Q: What does r²SCAN on HSE06 geometries give for the (S_O + Ti_Hf) complex in monoclinic hafnium oxide (charge -2, spin 1, on the O site with 3 Hf at a mean 2.08 Å, about C1 symmetry, nucleus: O with 3 Hf at 2.10 to 2.15 Å and 1 Ti at 2.22 Å, 2.22 Å from the atom with the most spin) (remark: in a test radical the isotropic part was over 25% off the all-electron value)?
A: The isotropic ¹⁷O hyperfine coupling a is -0.99 MHz and the axial ¹⁷O hyperfine coupling b (A∥ = a + 2b) is 1.22 MHz.